Simulation summary

Ge(100)-(2×1), with one Br on each dimer atom, etch step (*Ge)2(*GeBr)GeBr + HF(g) → (*Ge)2(*GeBr)GeF + HBr(g) (HF replacing Br), 1.28 nm² cell by HSE06-D3(BJ)//r2SCAN+rVV10 (remark: not checked against measurements) => adsorption energy before reaction (negative if bound) -0.18 eV, reaction energy (from the separated reactants to the separated products) 0.73 eV, reaction energy (from the separated reactants to the adsorbed products, before desorption) 0.46 eV, desorption energy of the gaseous product 0.26 eV
dried amorphous SiO2, with strained, exposed Si and 1.4 free OH per nm², reaction O-H* + SiH3(NiPr2) → O-SiH3* + HNiPr2 (first ligand exchange), 1.45 nm² cell by HSE06-D3(BJ)//r2SCAN+rVV10 with a ωB97M-V cluster correction (remark: not checked against measurements; a more strongly bound state lies off this path; may bind too strongly, as part of the slab is held; one patch of a glass that a learned potential made; the gas binds more strongly elsewhere, from where a barrier would be higher) => adsorption energy before reaction (negative if bound) -0.92 eV